First-principles data

DD-r2SCANH with spin-orbit coupling run on Ag2BeSiSe4 (No. 82) finished: excess of the least direct gap over the band gap by DD-r2SCANH = 0.01 eV
DD-r2SCANH with spin-orbit coupling run on ordered Mg0.5Hg0.5S (No. 115) finished: excess of the least direct gap over the band gap by DD-r2SCANH = 0.00 eV
r2SCAN+rVV10 run on TiCu3 (No. 221) finished: density = 7.66 g/cm³, cohesive energy = 4.20 eV/atom, states at Fermi level = 1.245 per eV per atom
r²SCAN run on Ca3Pt2Si2 (Pbcm), (100) surface finished: work function = 2.72 eV
r2SCAN+rVV10 run on Pb4Bi2Te7 (No. 166), neutral Pb vacancy (V_Pb), lead chemical potential at its upper limit finished: defect formation energy = 1.66 eV
r²SCAN run on Si2Te (No. 63) finished: volume = 26.7 Å³ per atom
r²SCAN run on CO2 (No. 136) finished: electronic permittivity by r2SCAN = 2.03
the study of a defect (r2SCAN, against HSE06's band edges) run on Ag3AsS4 (No. 31), P substitutional on S (P_S) finished: defect's formation energy in mid-gap, under the growth that favours it = 2.13 eV
r²SCAN run on SiP2O7 (P63/m) finished: Fröhlich coupling α of the electrons = 1.86, binding of the electrons' large polaron = 208.6 meV, mass of the electrons' large polaron = 0.748 mₑ, Fröhlich coupling α of the holes = 4.03, binding of the holes' large polaron = 465.0 meV, mass of the holes' large polaron = 8.638 mₑ
r²SCAN run on GdRhTe(2 1 0) (No. 216) finished: surface energy = 1.04 J/m²
r²SCAN run on Sr2Au3Si (No. 25) finished: volume = 24.8 Å³ per atom
HSE06+D3 run on delta-GaSe (P63mc) finished: net moment = 0.00 μB per atom
r²SCAN run on HfPtGe(0 1 3) (No. 62) finished: work function = 4.43 eV
DD-r2SCANH with spin-orbit coupling run on rutile GeO2 (No. 136) finished: calculated band gap = 5.08 eV [experiment: band gap 4.68 eV (rutile)]
band alignment in G0W0 (on r2SCAN's bands) run on AgAsF6(1 0 0) (No. 225) (remark: the crystal distorts in a learned potential) finished: ionisation energy by G0W0 at the most stable face = 9.62 eV, electron affinity by G0W0 at the most stable face = 3.79 eV
r²SCAN run on monoclinic Sr2ScSbO6 finished: depth of the self-trapped hole's level = 1.43 eV, hole self-trapping energy = 0.473 eV
r2SCAN+rVV10, against HSE06's band edges run on Ca4Bi2O (I4/mmm), Sn on Bi's site finished: defect's acceptor level, above the valence-band top = 0.04 eV, defect's deepest level, from the nearer band edge = 0.04 eV
r2SCAN+rVV10 run on In4GeSe4 (No. 205) finished: net moment = 0.00 μB per atom
r²SCAN run on Ca2V2O7 (P-1), (001) surface finished: surface energy = 0.56 J/m²
r²SCAN run on Ta3MnRu4 (No. 47) finished: volume = 15.3 Å³ per atom
r2SCAN+rVV10 run on ReC4O4Cl (P21/c) finished: energy of formation = -0.85 eV per atom
the study of a defect (r2SCAN, against HSE06's band edges) run on GeSi7 (P-43m), interstitial Cu finished: defect's formation energy in mid-gap, under the growth that favours it = 1.49 eV, interstitial's formation energy in mid-gap, from its element = 1.39 eV
r²SCAN run on CaLa2Ni6 (No. 191) finished: calculated band gap = 0.00 eV
r²SCAN run on DyPd4Si3 (No. 123) finished: energy of formation = -0.84 eV per atom